Calculated properties

- RuAl<sub>2</sub> in I4/mmm, As-on-Ru substitution, 1 out of 9: MACE-MPA-0+D3(BJ) (machine-learned potential) (remark: doubtful) substitution energy 3.8 eV
- Ca3Zn8In3 in C2/m, Cd substituting for In (8-fold site), 1 in 6: PET-MAD-S 1.6 (machine-learned potential) substitution energy 0.2 eV
- alpha-Zn<sub>2</sub>SiO<sub>4</sub>, Ga-on-Zn substitution (site 2 of 2), 1 out of 12: PBEsol (remark: doubtful) substitution energy 0.8 eV
- BaLa2O4 in Fd-3m, Sr substituting for Ba, 1 in 4: r2SCAN substitution energy 0.0 eV
- rocksalt MgSe, Ga-on-Mg substitution, 1 out of 16: SOGGA substitution energy 2.2 eV
- C40 TaSi<sub>2</sub> in P6<sub>4</sub>22, Re-on-Ta substitution, 1 out of 18: r²SCAN+SOC (remark: doubtful: it includes the strain energy of another functional's geometry) substitution energy 0.9 eV
- Sr<sub>3</sub>Ti<sub>2</sub>RhO<sub>9</sub> in P-3m1, Fe-on-Ti substitution, 1 out of 6: PBEsol (remark: doubtful: the cell isn't fully relaxed) substitution energy 6.2 eV
- SrZnC<sub>2</sub>N<sub>4</sub> in P2<sub>1</sub>/m, Al-on-C substitution (site 1 of 2), 1 out of 8: r2SCAN substitution energy 3.3 eV
- Ca<sub>4</sub>Zn<sub>3</sub>Sn in R-3m, Au-on-Zn substitution (8-fold site), 1 out of 12: BLYP (remark: doubtful: it includes the strain energy of another functional's geometry) substitution energy -1.2 eV
- Li<sub>2</sub>CdSiO<sub>4</sub> in Pmn2<sub>1</sub>, B-on-Si substitution, 1 out of 4: HSE06 (remark: doubtful: it includes the strain energy of another functional's geometry) substitution energy 4.5 eV
- V in Im-3m, Ag substituting for V, 1 in 54: HSE06 (remark: doubtful) substitution energy 0.0 eV
- Ta2Pd3 in I4/mmm, W substituting for Ta, 1 in 10: PET-OMat-S (machine-learned potential) substitution energy 0.7 eV
- Ir4Rh in C2/m, Pt substituting for Rh, 1 in 6: r²SCAN+SOC (remark: doubtful: it includes the strain energy of another functional's geometry) substitution energy 0.4 eV
- MgHgZn<sub>2</sub>Se<sub>4</sub> in I-42m, I-on-Se substitution, 1 out of 16: HSE06 (remark: doubtful: it includes the strain energy of another functional's geometry) substitution energy 1.6 eV
- In<sub>6</sub>N<sub>3</sub>PAs<sub>2</sub> in Cm, O-on-N substitution (site 2 of 3), 1 out of 9: MS-B86bl (remark: doubtful: it includes the strain energy of another functional's geometry) substitution energy -2.6 eV
- Y<sub>2</sub>PdAs<sub>2</sub> in P6<sub>3</sub>mc, Ni-on-Pd substitution, 1 out of 8: MACE-MPA-0 (machine-learned potential) substitution energy 0.2 eV